HISS predicts that intermetallic TaW3Mo4 (Pmmm, orthorhombic) ((100) biaxial strain, ε = +1.5%) (remark: doubtful) has an energy relative to the unstrained cell of 13.93 meV/atom.